Q: What does r²SCAN give for an O atom (bonded to 3 In and 1 Zn; to 2 In and 1 Zn without the defect; 2.95 Å from the defect) at interstitial H (charge -1; as H on metal; nearest metals In at 1.8 Å, In at 1.9 Å, In at 3.0 Å, In at 3.4 Å and Zn at 3.7 Å) in a-In-Zn-O (cation ratio In:Zn = 2:1) (remark: not checked against measurements; a learned potential made the glass; usually not the lowest form at this charge; includes a lasting rearrangement of the glass; without the cell's charged background, about 0.2 eV higher per unit of positive charge; with the core hole its sign may differ)?
A: The initial-state chemical shift of the O 1s binding energy from its mean in the defect-free film is 0.06 eV and the O 1s BE shift (initial state only, same atom, defective minus pristine) is 0.24 eV.

Q: What does r²SCAN give for an O atom (bonded to 3 In and 1 Zn; to 2 In and 1 Zn without the defect; 3.34 Å from the defect) at an O vacancy holding two H (charge 0; as two H on metals; the missing O was bonded to 1 In and 3 Zn; nearest metals Zn at 1.8 Å, In at 1.8 Å, Zn at 2.2 Å, Zn at 2.7 Å and In at 3.2 Å) in a-In-Zn-O (cation ratio In:Zn = 1:2) (remark: not checked against measurements; a learned potential made the glass; with the core hole its sign may differ)?
A: The initial-state chemical shift of the O 1s binding energy from its mean in the defect-free film is 0.20 eV and the O 1s BE shift (initial state only, same atom, defective minus pristine) is -0.01 eV.

Q: What does r²SCAN give for an O atom (bonded to 4 In; 3.56 Å from the defect) at an O vacancy holding one H (charge -1; as H on metal; the missing O was bonded to 4 In; nearest metals In at 2.0 Å, In at 2.1 Å, In at 2.3 Å, In at 2.4 Å and In at 3.8 Å) in a-In-Ga-O (cation ratio In:Ga = 1:1) (remark: not checked against measurements; a learned potential made the glass; it may ionize in a larger cell; metals trap two of the electrons, and in HSE06 such forms are almost never as stable as charge +1; without the cell's charged background, about 0.2 eV higher per unit of positive charge; with the core hole its sign may differ)?
A: The initial-state chemical shift of the O 1s binding energy from its mean in the defect-free film is 0.20 eV and the O 1s BE shift (initial state only, same atom, defective minus pristine) is -0.03 eV.

Q: What does r²SCAN give for an O atom (bonded to 2 In and 1 Ga; 1.60 Å from the defect) at interstitial H (charge +1; as a hydroxyl; nearest metals Zn at 2.4 Å, Zn at 2.4 Å, In at 2.6 Å, Ga at 2.7 Å and In at 2.9 Å) in amorphous mixed oxide of indium, gallium and zinc in the atomic proportions 5:1:6 (remark: not checked against measurements; a learned potential made the glass; without the cell's charged background, about 0.2 eV higher per unit of positive charge; with the core hole its sign may differ)?
A: The initial-state chemical shift of the O 1s binding energy from its mean in the defect-free film is 0.72 eV and the O 1s BE shift (initial state only, same atom, defective minus pristine) is 0.43 eV.